Computed values

Au7AgCoSn3 in Imm2
functional: PET-OMat-S (machine-learned potential)
lowest Γ-point phonon frequency excluding acoustic modes (imaginary reported as negative): 14.68 cm⁻¹

tetragonal Al2Pt2CoCrTi2 in P-4m2
functional: r²SCAN
remark: doubtful
calculated bandgap energy: 0.00 eV

1T-HfSe2 in P-3m1, +4.5% uniaxial strain along [1-100]
functional: HSE06+D3
average volume per atom: 26.3 Å³ per atom

rhombohedral RuTiO3 in R-3m
functional: GGA-PBEsol
average volume per atom: 10.6 Å³ per atom